Calculated properties

compound  case  method  remark  result
a-In-Ga-O (cation ratio In:Ga = 1:1)  Ga atom (bonded to 4 O; 3.93 Å from the defect) at an O vacancy holding one H (charge +1; as H on metal; the missing O was bonded to 1 In and 2 Ga; nearest metals Ga at 1.6 Å, In at 2.2 Å, Ga at 2.8 Å, In at 3.4 Å and Ga at 3.6 Å)  LAK on r2SCAN geometries  such values missed their lab check; a learned potential made the glass; includes a lasting rearrangement of the glass  ⁷¹Ga quadrupolar coupling constant C_Q 25.2 MHz
amorphous In-Ga-Zn oxide (In:Ga:Zn = 5:1:3)  O atom (bonded to 2 In, 1 Ga and 1 Zn; 3.68 Å from the defect) at interstitial H (charge +1; as a hydroxyl; nearest metals Zn at 2.4 Å, Ga at 2.4 Å, In at 2.4 Å, In at 2.5 Å and Zn at 2.6 Å)  r²SCAN  such values missed their lab check; a learned potential made the glass  ¹⁷O NMR quadrupolar coupling parameter C_Q 2.25 MHz; asymmetry parameter η of the electric field gradient tensor 0.42
GaP  V_P-Mg_Ga, charge -3, spin 1/2, about Cs symmetry, nucleus: P with 4 Ga at 2.33 to 2.43 Å, 2.43 Å from the atom with the most spin, mean of 2 alike  HSE  -  integrated spin magnetization in the atom's Voronoi volume 0.029 electrons; PAW-sphere s spin population of the atom 0.003 electrons; p-projected spin magnetization within the atom's PAW sphere 0.011 electrons; N_d↑ − N_d↓ in the atom's PAW sphere 0.001 electrons
a-InGaZnO (In:Ga:Zn = 3:2:1)  O atom (of those within 4 Å) whose 1s level changes most at an O vacancy holding one H (charge +1)  LAK on r2SCAN geometries  such values missed their lab check; a learned potential made the glass; some sites include a lasting rearrangement of the glass  mean magnitude of the ¹⁷O quadrupolar coupling constant C_Q over 25 sites 3.30 MHz; ¹⁷O C_Q magnitude (min of 25 sites) 0.92 MHz; greatest magnitude of C_Q = e²qQ/h for ¹⁷O among 25 sites 5.41 MHz; SD (1σ) of abs(C_Q) for ¹⁷O over 25 sites 1.30 MHz; mean abs(C_Q) of ¹⁷O over 3 sites coordinated by 3 Ga 4.93 MHz; mean absolute ¹⁷O NQCC (C_Q) for the 4 sites with a first coordination shell of 2 In and 2 Ga 2.73 MHz
reaction Sc(CH3NCH2)* → Sc* + CH3NCH2* on Sc/Si-terminated ScSi(010) (axes c < a < b)  -  optB88-vdW//rev-vdW-DF2  this method puts whole depositions too far uphill  reaction energy with each species adsorbed separately 1.57 eV
gas-phase dissociative ionization e⁻ + GeMe3(NHMe) → GeMe2(NHMe) + CH3⁺ + 2 e⁻  -  CCSD(T)//ωB97X-D3(BJ)  not checked against measurements  thermochemical threshold E_th(0 K) 13.16 eV
MgO  Pb_Mg center, charge +2, atom: Mg with 6 O at 2.04 to 2.17 Å, 3.1 Å from the defect  r²SCAN  -  ground-state q_Bader(Mg) 1.67 e; Δq_Bader(Mg) relative to the pristine bulk 0.00 e
low-cristobalite SiO2 (101) facet terminated by single silanols at 4.9/nm²  surface O atom (bonded to Si, and to Sb of the adsorbate; 0.4 Å below the adsorbate-free surface's top heavy atom) beside the adsorbed product of the step O-Sb(NMe2)2* + H2O → O-Sb(NMe2)(OH)* + HNMe2 (earlier: Sb(NMe2)3 binds at O-H and loses NMe2 as HNMe2), θ = 0.61 nm⁻²  r2SCAN on r2SCAN+rVV10 geometries  the product may have lower forms  Bader atomic charge q(O) in the electronic ground state -1.46 e
(2×1)-reconstructed Si0.5Ge0.5(100) surface with each dimer atom terminated by one hydrogen atom  etch step (*Si)GeF3 + HF(g) → *SiH + GeF4(g) (HF breaking the last Ge-Si back bond; once the site has reacted with 2 HF), Ge site, reactant r(Ge-F) = 1.73, 1.75, 1.75 Å and r(Ge-Si) = 2.39 Å, rupture of the 2.39 Å bond, A_cell = 1.22 nm²  r2SCAN+rVV10  this method missed its lab check on barriers; one random arrangement of the alloy  reaction barrier measured from the adsorbed initial state 2.09 eV; transition-state energy relative to the separated reactants 1.63 eV
Si(111) slab bearing a single chemisorbed OH on every top-layer atom  band of the Si-O stretch of OH bonded to Si (4 modes per cell) at the reacting site after the step O-H* + MoO2Cl2 → O-MoO2Cl* + HCl, cell covering 1.2 square nanometres  GGA-PBEsol  an idealized termination; the product may have lower forms  average bond length for the stretching mode 1.669 angstrom
gaseous LuF2  name: lutetium difluoride  binary-encounter-Bethe (BEB) theory on G0W0 levels//ωB97X-D3(BJ)  not checked against measurements  electron collisional ionisation rate coefficient in a Maxwellian plasma with kT_e = 2 eV 4.8e-16 m³/s; electron collisional ionisation rate coefficient in a Maxwellian plasma with kT_e = 3 eV 2.3e-15 m³/s; electron collisional ionisation rate coefficient in a Maxwellian plasma with kT_e = 5 eV 1.1e-14 m³/s; electron collisional ionisation rate coefficient in a Maxwellian plasma with kT_e = 10 eV 4.6e-14 m³/s
monoclinic Ga2O3  P_O center, on O bonded to 3 Ga at 1.87 Å on average, magnetization 1 μB per cell at charge +2 and 0 μB per cell at charge +1, not the lowest-energy form at charge +2  HSE  one charge is never the lowest (negative U); such barriers missed their lab check, and real ones can be far lower  classical electron-capture energy barrier from the crossing of the configuration-coordinate curves, initial charge +2 0.73 eV; non-radiative electron-capture barrier by Marcus theory, starting from charge state +2 0.99 eV